Formula	System	Method	Remark	Result
free monolayer of h-BN	one impact of a neutral 50 eV Ar atom, incident at 30° from the normal, on a line that passes 1.61 Å from B at the top and 0.39 Å from N at the top, slab at 0 K, at the moment of the greatest force on the projectile	r²SCAN molecular dynamics	one trajectory, not a mean	total force on the impinging particle 36.8 eV/Å; distance r from the incident particle to the nearest N atom 1.52 angstrom; depth of the incident particle beneath the highest host atom (negative when above) -1.24 angstrom; instantaneous projectile kinetic energy 27.98 eV
bare Al(100)	one impact of a neutral 25 eV Ar atom, incident along the normal, aimed at a point 0.1 Å from the highest Al atom, on a line that passes 0.10 Å from Al at the top and 1.90 Å from Al 2.1 Å below the top, slab at 0 K, at the moment of the greatest force on the projectile	r²SCAN molecular dynamics	one trajectory, not a mean	total force on the impinging particle 40.3 eV/Å; distance r from the incident particle to the nearest Al atom 1.51 angstrom; depth of the incident particle beneath the highest host atom (negative when above) -1.30 angstrom; instantaneous projectile kinetic energy 8.73 eV